First-principles data

PET-OMAD-S (machine-learned potential) run on MoGeSi in Pmc21, orthorhombic (remark: without LO-TO splitting) finished: top zone-centre optical mode = 426 cm⁻¹